MoSe₂, vanadium dopant on a Mo site in a sheet, 25% V
functional: r²SCAN
distance between the outermost atomic planes: 3.349 angstrom
mean dopant-site bond length (CN = 6): 2.491 angstrom
change in the in-plane area per atom: 0.561 %

BaScO2F (P4/mmm)
functional: SevenNet-l3i5 (machine-learned potential)
single-crystal elastic constant C44: 57.59 GPa
Hill-averaged Poisson ratio: 0.246
isotropic aggregate VP: 6.305 km/s
aggregate shear-wave velocity VS: 3.658 km/s
Debye temperature ΘD from the average sound velocity: 491.5 K

Sc3In2GaN6 (C2/m)
functional: PBEsol
aggregate shear-wave velocity VS: 4.141 km/s
Debye temperature ΘD from the average sound velocity: 610.7 K

monoclinic Sc₆InN₇ (C2/m), neutral In_{Sc} (site 3 of 3), 28-atom cell, from the pure elements
functional: PBEsol
ΔEf: 4.78 eV